Computed values

| Formula | Symmetry | Case | Functional | Result |
|---|---|---|---|---|
| BaLaAgS3 | Cmcm | - | r2SCAN | a-axis lattice constant 4.258 Å; b 13.80 Å; cell parameter along the c axis 10.79 Å |
| LiNbO3-type ULiO3 | - | - | PBEsol | a-axis lattice constant 5.412 Å; cell parameter along the c axis 14.88 Å; calculated density 7.735 g/cc; mean nearest-neighbour (NN) spacing 2.000 Å; minimum atomic pair distance r_min 1.964 Å |
| Ni5Nb | F-43m | substitutional Au on the Ni site (16-fold site), 5% Au doping | r2SCAN | a-axis lattice constant 6.569 Å; mean dopant–neighbour distance over the 16 closest atoms 2.789 Å; ΔV_atom/V_atom 1.855 % |
| WAl4 | Cm | Zr substituting for W (11-fold site), 1 in 9 | r2SCAN | a-axis lattice constant 5.274 Å; b 17.82 Å; cell parameter along the c axis 5.212 Å; mean dopant–neighbour distance over the 11 closest atoms 2.849 Å; ΔV_atom/V_atom 1.527 % |
| InBi | P63mc | Sn substituting for Bi, 1 in 18 | r2SCAN | a-axis lattice constant 4.747 Å; cell parameter along the c axis 7.860 Å; mean dopant–neighbour distance over the 4 closest atoms 2.810 Å; ΔV_atom/V_atom -0.614 % |
| hexagonal perovskite Ta4Ba5O15 | - | substitutional Ir on the Ta site (3-fold site), substituted fraction x = 1/4 | r2SCAN | a-axis lattice constant 5.775 Å; cell parameter along the c axis 11.81 Å; mean dopant–neighbour distance over the 3 closest atoms 1.885 Å; ΔV_atom/V_atom -1.155 % |
| Rb2TeCl2Br4 | I4/m | S substituting for Te, 1 in 4 | PBEsol | a-axis lattice constant 7.426 Å; cell parameter along the c axis 10.42 Å; mean dopant–neighbour distance over the 6 closest atoms 2.430 Å; ΔV_atom/V_atom -2.617 % |
| Ti2Hf3S4Se6 | - | freestanding sheet | r2SCAN | a-axis lattice constant 3.648 Å; b 15.87 Å; distance between the outermost atomic planes 3.207 Å |
| Nb3Ti5C2N6 | Pm | - | r2SCAN | a-axis lattice constant 5.314 Å; b 3.057 Å; cell parameter along the c axis 10.13 Å |
| In3Sc4N7 | R3 | substitutional Lu on the Sc site (site 1 of 2), 12.5% Lu doping | HSE06 | a-axis lattice constant 8.562 Å; cell parameter along the c axis 7.929 Å; mean dopant–neighbour distance over the 6 closest atoms 2.313 Å; ΔV_atom/V_atom 1.366 % |
| Ga2In5Sb7 | I-4m2 | substitutional S on the Sb site (site 3 of 4), substituted fraction x = 1/14 | r2SCAN | a-axis lattice constant 4.537 Å; cell parameter along the c axis 44.91 Å; mean dopant–neighbour distance over the 4 closest atoms 2.686 Å; ΔV_atom/V_atom -1.022 % |
| HfTi2N4 | Cmcm | - | r2SCAN | a-axis lattice constant 2.963 Å; b 9.746 Å; cell parameter along the c axis 9.970 Å |
| Rb3As2 | C2/c | K substituting for Rb (10-fold site), 1 in 18 | r2SCAN | a-axis lattice constant 9.056 Å; b 9.265 Å; cell parameter along the c axis 9.102 Å; mean dopant–neighbour distance over the 10 closest atoms 3.671 Å; ΔV_atom/V_atom -0.671 % |
| AgMg2O6I | R3 | substitutional Cu on the Ag site, substituted fraction x = 1/4 | r2SCAN | a-axis lattice constant 5.282 Å; cell parameter along the c axis 14.51 Å; mean dopant–neighbour distance over the 3 closest atoms 1.993 Å; ΔV_atom/V_atom -0.914 % |
| Mg2In3MnS8 | R-3m | Ag substituting for Mg, 1 in 4 | r2SCAN | a-axis lattice constant 7.570 Å; cell parameter along the c axis 18.36 Å; mean dopant–neighbour distance over the 4 closest atoms 2.509 Å; ΔV_atom/V_atom -0.300 % |
| AlIn4As3Sb2 | R3m | - | r2SCAN | a-axis lattice constant 4.383 Å; cell parameter along the c axis 53.98 Å |